Computed values

formula & theory & remark & thermochemical threshold energy at 0 K [eV] \\
\hline
Sn(NH2) + H⁻ channel of DEA to gaseous SnH(NH2) & r²SCAN-D4//ωB97X-D3(BJ) & not checked against measurements & 1.96 \\
the gas-phase ion-pair formation e⁻ + V(CF3)Cl3 → V(CF3)Cl2⁺ (rearranged) + Cl⁻ + e⁻ & B2GP-PLYP-D3(BJ)//ωB97X-D3(BJ) & not checked against measurements & 7.73 \\
electron-impact polar dissociation of Pd(PF3) gas to PF3⁻ + Pd⁺ & B2GP-PLYP-D3(BJ)//ωB97X-D3(BJ) & not checked against measurements & 10.77 \\
the gas-phase dissociative ionization e⁻ + TaH2F3 → TaH2F2⁺ + F + 2 e⁻ & r²SCAN-D4//ωB97X-D3(BJ) & not checked against measurements & 13.93 \\
gas-phase ion-pair formation e⁻ + Rh(NMe2)2 → Rh(NMe2)⁺ + NMe2⁻ + e⁻ & ωB97M-V//ωB97X-D3(BJ) & not checked against measurements; a ground state's spin is unsure & 8.77 \\
gas-phase electron-impact dissociative ionization e + AlH2(SH) → AlH2⁺ + SH + 2e & PBE0-D3(BJ)//ωB97X-D3(BJ) & not checked against measurements & 11.23 \\
SnCl(NH3) + Cl⁻ channel of DEA to gaseous SnCl2(NH3) & CCSD(T)//ωB97X-D3(BJ) & not checked against measurements & 0.62 \\
WOF + O⁻ channel of DEA to gaseous WO2F & PBE0-D3(BJ)//ωB97X-D3(BJ) & not checked against measurements & 5.60 \\
LaCl2⁻ + SH channel of dissociative attachment to LaCl2(SH) in the gas phase & PBE0-D3(BJ)//ωB97X-D3(BJ) & not checked against measurements & 2.81 \\
the gas-phase dissociative electron attachment e⁻ + Sn(iPr)(NMe2)3 → Sn(NMe2)3⁻ + iPr & PBE0-D3(BJ)//ωB97X-D3(BJ) & not checked against measurements & 0.04 \\
MoF4(OH) + F⁻ channel of DEA to gaseous MoF5(OH) & B2GP-PLYP-D3(BJ)//ωB97X-D3(BJ) & not checked against measurements & 0.20 \\
gas-phase dissociative electron attachment e⁻ + SeH(SiMe3) → SeH⁻ + SiMe3 & PBE0-D3(BJ)//ωB97X-D3(BJ) & not checked against measurements & 1.39 \\
the gas-phase ion-pair formation e⁻ + WCl(OH) → WCl⁺ + OH⁻ + e⁻ & ωB97M-V//ωB97X-D3(BJ) & not checked against measurements; a ground state's spin is unsure & 11.49 \\
gas-phase dissociative ionization e⁻ + BHEt2 → BHEt⁺ + C2H5 + 2 e⁻ & r²SCAN-D4//ωB97X-D3(BJ) & not checked against measurements & 10.93 \\
FeBr2⁻ + O dissociation channel of electron attachment to an isolated FeOBr2 molecule & r²SCAN-D4//ωB97X-D3(BJ) & not checked against measurements & 1.16 \\
NF⁻ + Br dissociation channel of electron attachment to an isolated NFBr molecule & CCSD(T)//ωB97X-D3(BJ) & not checked against measurements & 1.21 \\